[r2SCAN+rVV10] wurtzite Zn0.67Mg0.33O(0001) capacitor with Zr-terminated ZrB2(0001) electrodes under short-circuit boundary conditions, 8 cation planes thick, ordered alloy with zigzag chains of the rarer cation, AlB2-type ZrB2 strained to fit the film, single domain, planes counted from the interface that the polarization points away from (remark: not checked against measurements; an interface reacted): out-of-plane polar displacement of cations relative to anions in cation layer 1 = 1.03 Å, out-of-plane polar displacement of cations relative to anions in cation layer 2 = 0.66 Å, out-of-plane polar displacement of cations relative to anions in cation layer 3 = 0.63 Å, out-of-plane polar displacement of cations relative to anions in cation layer 4 = 0.63 Å, out-of-plane polar displacement of cations relative to anions in cation layer 5 = 0.62 Å, out-of-plane polar displacement of cations relative to anions in cation layer 6 = 0.62 Å
[r2SCAN+rVV10] hexagonal wurtzite Al0.75Y0.25N(0001) slab between the Zr-terminated (111) surfaces of two ZrN electrodes shorted together, thickness 8 cation layers, zigzag-chain ordering of the minority cation, B1-ZrN strained to the film's in-plane lattice, single domain, abrupt interfaces, P pointing from the first layer to the last (remark: not checked against measurements): out-of-plane polar displacement of cations relative to anions in cation layer 1 = 0.73 Å, out-of-plane polar displacement of cations relative to anions in cation layer 2 = 0.62 Å, out-of-plane polar displacement of cations relative to anions in cation layer 3 = 0.60 Å, out-of-plane polar displacement of cations relative to anions in cation layer 4 = 0.60 Å, out-of-plane polar displacement of cations relative to anions in cation layer 5 = 0.60 Å, out-of-plane polar displacement of cations relative to anions in cation layer 6 = 0.61 Å
[r2SCAN+rVV10] (0001)-oriented wurtzite Al0.67Sc0.33N between shorted (110)-oriented molybdenum electrodes, 8 cation planes thick, ordered alloy with zigzag chains of the rarer cation, bcc Mo strained to fit the film, abrupt single-domain model, polarized from bottom to top, with one N vacancy in the outermost layer at the top interface, one per 83 Å², neutral cell, planes counted from the interface that the polarization points away from (remark: not checked against measurements): out-of-plane polar displacement of cations relative to anions in cation layer 1 = 0.53 Å, out-of-plane polar displacement of cations relative to anions in cation layer 2 = 0.50 Å, out-of-plane polar displacement of cations relative to anions in cation layer 3 = 0.51 Å, out-of-plane polar displacement of cations relative to anions in cation layer 4 = 0.51 Å, out-of-plane polar displacement of cations relative to anions in cation layer 5 = 0.51 Å, out-of-plane polar displacement of cations relative to anions in cation layer 6 = 0.51 Å
[r2SCAN+rVV10] hexagonal wurtzite Ga0.67Sc0.33N(0001) slab between the Ru-terminated (001) surfaces of two RuAl electrodes shorted together, 8 cation planes thick, ordered alloy with zigzag chains of the rarer cation, CsCl-type RuAl strained to fit the film, single domain, planes counted from the interface that the polarization points away from (remark: not checked against measurements; an interface reacted): out-of-plane polar displacement of cations relative to anions in cation layer 1 = 0.56 Å, out-of-plane polar displacement of cations relative to anions in cation layer 2 = 0.56 Å, out-of-plane polar displacement of cations relative to anions in cation layer 3 = 0.57 Å, out-of-plane polar displacement of cations relative to anions in cation layer 4 = 0.57 Å, out-of-plane polar displacement of cations relative to anions in cation layer 5 = 0.57 Å, out-of-plane polar displacement of cations relative to anions in cation layer 6 = 0.58 Å
[r2SCAN+rVV10] polar Pca2_1 Hf0.5Zr0.5O2(001) slab between the O faces of two RuO2(100) electrodes shorted together, 8 cation planes thick, ordered alloy, rutile RuO2 strained to fit the film, abrupt single-domain model, polarization counted from cubic fluorite, with 1/2 O added for each outermost cation at its top interface, polarized away from the top interface, planes counted from the interface that the polarization points away from (remark: not checked against measurements; the film became distorted at an interface): out-of-plane polar displacement of cations relative to anions in cation layer 1 = -0.01 Å, out-of-plane polar displacement of cations relative to anions in cation layer 2 = 0.11 Å, out-of-plane polar displacement of cations relative to anions in cation layer 3 = 0.17 Å, out-of-plane polar displacement of cations relative to anions in cation layer 4 = 0.17 Å, out-of-plane polar displacement of cations relative to anions in cation layer 5 = 0.18 Å, out-of-plane polar displacement of cations relative to anions in cation layer 6 = 0.17 Å
[r2SCAN+rVV10] hexagonal wurtzite Ga0.67Sc0.33N(0001) slab between the Rh-terminated (001) surfaces of two RhAl electrodes shorted together, 8-cation-plane film, minority cations ordered in zigzag chains, CsCl-prototype RhAl strained to the film's in-plane lattice, idealized abrupt single-domain geometry, layer index increasing along P (remark: not checked against measurements): out-of-plane polar displacement of cations relative to anions in cation layer 1 = 0.54 Å, out-of-plane polar displacement of cations relative to anions in cation layer 2 = 0.57 Å, out-of-plane polar displacement of cations relative to anions in cation layer 3 = 0.57 Å, out-of-plane polar displacement of cations relative to anions in cation layer 4 = 0.57 Å, out-of-plane polar displacement of cations relative to anions in cation layer 5 = 0.57 Å, out-of-plane polar displacement of cations relative to anions in cation layer 6 = 0.57 Å
[r2SCAN+rVV10] short-circuited Ru(0001)/Pca2_1-Hf0.5Zr0.5O2(111)/Ru(0001) heterostructure, 6 cation planes thick, ordered alloy, hcp Ru strained to fit the film, abrupt single-domain model, polarization counted from cubic fluorite, polarized from bottom to top, with one O vacancy just under cation plane 6 from the bottom (by its place in the cubic fluorite), on a site that is fourfold in the bulk, one per 45 Å², neutral cell, planes counted from the interface that the polarization points away from (remark: not checked against measurements; the vacancy moved to another sort of site, and these values are for that one): out-of-plane polar displacement of cations relative to anions in cation layer 1 = 0.16 Å, out-of-plane polar displacement of cations relative to anions in cation layer 2 = 0.19 Å, out-of-plane polar displacement of cations relative to anions in cation layer 3 = 0.18 Å, out-of-plane polar displacement of cations relative to anions in cation layer 4 = 0.19 Å, out-of-plane polar displacement of cations relative to anions in cation layer 5 = 0.18 Å, out-of-plane polar displacement of cations relative to anions in cation layer 6 = 0.33 Å
[r2SCAN+rVV10] (0001)-oriented wurtzite AlN between shorted (111)-oriented vanadium electrodes, 8 cation planes thick, bcc V strained to fit the film, abrupt single-domain model, planes counted from the interface that the polarization points away from (remark: not checked against measurements; an electrode reconstructed): out-of-plane polar displacement of cations relative to anions in cation layer 1 = 0.55 Å, out-of-plane polar displacement of cations relative to anions in cation layer 2 = 0.58 Å, out-of-plane polar displacement of cations relative to anions in cation layer 3 = 0.59 Å, out-of-plane polar displacement of cations relative to anions in cation layer 4 = 0.59 Å, out-of-plane polar displacement of cations relative to anions in cation layer 5 = 0.59 Å, out-of-plane polar displacement of cations relative to anions in cation layer 6 = 0.59 Å
[r2SCAN+rVV10] shorted capacitor of wurtzite AlN (0001) on Pt(111) and under Ti-ended TiN(111), 8 cation planes thick, fcc Pt and rock-salt TiN strained to fit the film, abrupt single-domain model, polarized away from the top interface, planes counted from the interface that the polarization points away from (remark: not checked against measurements): out-of-plane polar displacement of cations relative to anions in cation layer 1 = 0.59 Å, out-of-plane polar displacement of cations relative to anions in cation layer 2 = 0.60 Å, out-of-plane polar displacement of cations relative to anions in cation layer 3 = 0.60 Å, out-of-plane polar displacement of cations relative to anions in cation layer 4 = 0.60 Å, out-of-plane polar displacement of cations relative to anions in cation layer 5 = 0.61 Å, out-of-plane polar displacement of cations relative to anions in cation layer 6 = 0.61 Å
[r2SCAN+rVV10] Pca2_1 Hf0.5Zr0.5O2(111) ferroelectric capacitor with Ir(111) electrodes under short-circuit boundary conditions, 6 cation planes thick, ordered alloy, fcc Ir strained to fit the film, abrupt single-domain model, polarization counted from cubic fluorite, with 1/2 O added for each outermost cation at its top interface, polarized toward the top interface, planes counted from the interface that the polarization points away from (remark: not checked against measurements): out-of-plane polar displacement of cations relative to anions in cation layer 1 = 0.15 Å, out-of-plane polar displacement of cations relative to anions in cation layer 2 = 0.20 Å, out-of-plane polar displacement of cations relative to anions in cation layer 3 = 0.19 Å, out-of-plane polar displacement of cations relative to anions in cation layer 4 = 0.19 Å, out-of-plane polar displacement of cations relative to anions in cation layer 5 = 0.19 Å, out-of-plane polar displacement of cations relative to anions in cation layer 6 = 0.21 Å
[r2SCAN+rVV10] hexagonal wurtzite Al0.67Sc0.33N(0001) slab between the Ti-terminated (111) surfaces of two TiN electrodes shorted together, 8 cation planes thick, ordered alloy with zigzag chains of the rarer cation, rock-salt TiN strained to fit the film, abrupt single-domain model, with Hf in place of all the outermost cations at its top interface, polarized toward the top interface, planes counted from the interface that the polarization points away from (remark: not checked against measurements; the electrode is strained by up to 5.6%): out-of-plane polar displacement of cations relative to anions in cation layer 1 = 0.61 Å, out-of-plane polar displacement of cations relative to anions in cation layer 2 = 0.50 Å, out-of-plane polar displacement of cations relative to anions in cation layer 3 = 0.51 Å, out-of-plane polar displacement of cations relative to anions in cation layer 4 = 0.52 Å, out-of-plane polar displacement of cations relative to anions in cation layer 5 = 0.52 Å, out-of-plane polar displacement of cations relative to anions in cation layer 6 = 0.50 Å